Ti2MoCu6 (space group P6/mmm, hexagonal); r2SCAN; density of states within about 0.2 eV of the Fermi level: 0.391 states/eV per atom
Hg2Zn3S2Te3 (space group Imm2, orthorhombic); HSE12+SOC; theoretical smallest direct gap: 0.820 eV; hole mass (harmonic mean over directions): 0.197 m_e
Li3BaSr2P3 (space group R32); PBEsol; bulk modulus: 44 GPa
CaCoS2O8 (space group C2/m, monoclinic); MGGAC; net moment: 0.25 μB per atom